DFT results

Within rev-vdW-DF2, the reaction SiBr3* → SiBr2* + Br* on Mo(111) (remark: not checked against measurements) is found to have a ΔE_rxn (species adsorbed separately) of -0.99 eV.
Within optB88-vdW//r²SCAN+rVV10, the reaction [C5H7O2]* + WF6 → F* + [C5H7O2]WF5* at a full inhibitor layer of acetylacetone (enol) (bound by Hacac → C5H7O2* + ½ H2; 3.4 per nm²), less one molecule per cell, on TiN(100) (clean surface) (surface cell area 1.78 nm²) (remark: not checked against measurements; other bonds change too) is found to have a ΔE_rxn (separated reactants → adsorbed products) of -2.98 eV.
Within HSE06//r²SCAN+rVV10, the reaction OH(surface) + HBr(g) → Br(surface) + H2O(g) on rearranged form of amorphous Al2O3 with OH, after replacing 3.6 OH per nm² by Br (1.11 nm² cell) (remark: not checked against measurements; a rebuilt layer, which a real surface needn't reach; one patch of a glass that a learned potential made) is found to have an average reaction energy from zero to this coverage of -0.21 eV and a ΔEr averaged over the coverage interval starting at 1.8 nm⁻² and ending at this coverage of -0.09 eV.
Within PBE0-D3(BJ)/SMD//B3LYP-D4 with no outer waters, the aqueous equilibrium [Pb(NH3)2(H2O)2]²⁺ + NH3 ⇌ [Pb(NH3)3(H2O)2]²⁺ (remark: the same calculation in ωB97M-V/SMD missed its lab check; the method's mean absolute error on like measurements is 8.8 log units) is found to have a binding constant expressed as log10 K at 25 °C of 2.3.
Within RPBE, substitutional gold (Au(Co)) in hcp cobalt metal [No. 194] (remark: this method missed its lab check) is found to have a change in defect formation energy at -1.5% volumetric strain under hydrostatic deformation of 146 meV, a change in defect formation energy at +1.5% volumetric strain under hydrostatic deformation of -139 meV, a change in defect formation energy at -2% biaxial strain in the (001) plane of 312 meV, a change in defect formation energy at +2% biaxial strain in the (001) plane of -278 meV, a change in defect formation energy at -1% strain under uniaxial stress along [100] of 43 meV and a change in defect formation energy at +1% strain under uniaxial stress along [100] of -39 meV.
Within RPBE//rev-vdW-DF2, CH3CH2CH2CH2 adsorbed on Pt(111) (remark: the same calculation in rev-vdW-DF2 missed its lab check) is found to have an E_f (vs. CH4(g), H2(g)) of 3.19 eV.
the gas-phase dissociative ionization e⁻ + ZrHCl3 → ZrHCl2 + Cl⁺ + 2 e⁻ was studied in PBE0-D3(BJ)//ωB97X-D3(BJ) (remark: not checked against measurements), where its thermodynamic threshold (T = 0 K) equals 18.03 eV.
Within r²SCAN-D4//ωB97X-D3(BJ), the gas-phase dissociative electron attachment e⁻ + GaMePh → GaPh + CH3⁻ (remark: not checked against measurements) is found to have a thermodynamic threshold (T = 0 K) of 1.56 eV.